Computed values

- TlIn2UBr8 (space group P2/m): r²SCAN+rVV10 computed band gap in the presence of spin-orbit coupling 0.00 eV
- Heusler ScAu₂In: r2SCAN computed band gap in the presence of spin-orbit coupling 0.00 eV
- tetragonal Sr₂RhPt₃Zn₄ (space group P4̄m2, #115): r2SCAN computed band gap in the presence of spin-orbit coupling 0.00 eV
- rhombohedral Ca₄Pd₂Pt (space group R3̄m, #166): r2SCAN computed band gap in the presence of spin-orbit coupling 0.00 eV